Calculated properties

Formula, Space group, Case, Method, Remark, Result
C14H16N2O6, P-1, at 2 GPa, r²SCAN+D3(BJ), -, calculated lowest direct band-gap energy E_dir 1.933 eV
AlYGeO5, #55, "(010) in-plane biaxial strain of +4.5%, no out-of-plane cell relaxation", PET-OMat-S (machine-learned potential), -, energy difference ΔE with respect to the unstrained lattice 47.64 meV/atom; average in-plane stress (σ_xx + σ_yy)/2 (tensile > 0) 13.77 GPa
La2Ni4InSi3, P-4m2, -, PBEsol+DMFT, -, max. long-lived d moment (PM state) 0.083 μ_B; largest instantaneous d-shell moment m_inst 1.002 μ_B; m*/m_band 1.183
CoPtSr2Si2, #115, "(001) in-plane biaxial strain of +1.6%, no out-of-plane cell relaxation", HSE06, -, mean density of states in a window of roughly ±0.2 eV centred on E_F 0.269 states/eV per atom
Zn2SSe, R3m, at 3 GPa, PBEsol+D3, -, calculated lowest direct band-gap energy E_dir 1.750 eV
Rh2CaO6, #162, at the lattice parameters of SrRh2O6, PBEsol+DMFT, -, max. long-lived d moment (PM state) 0.612 μ_B; largest instantaneous d-shell moment m_inst 1.585 μ_B; m*/m_band 1.452
TiTlSe2, #15, -, HSE06, -, calculated band gap 1.42 eV
Mo3Pt5, Pmm2, +3.6% uniaxial strain along [100], PBEsol, -, mean density of states in a window of roughly ±0.2 eV centred on E_F 0.872 states/eV per atom; energy difference ΔE with respect to the unstrained lattice 14.46 meV/atom; applied uniaxial stress (σ > 0 for tension) 8.729 GPa
CuZn3Co4V4, #107, -, PBEsol, -, mean density of states in a window of roughly ±0.4 eV centred on E_F 0.600 states/eV per atom
CH3Cl3Sn, #62, [001]–[010] shear strain: +2.4%, r²SCANh, -, calculated lowest direct band-gap energy E_dir 5.032 eV
Ni2Co2RuSi10, #160, -, HSE06, doubtful: it includes the strain energy of another functional's geometry, heat of formation -0.37 eV/atom
Ni3Cu3Co, #44, -, HSE06, -, mean density of states in a window of roughly ±0.2 eV centred on E_F 0.303 states/eV per atom; spin polarisation of the electronic states near the Fermi level -33.53 %; maximum site-projected spin moment 2.195 μ_B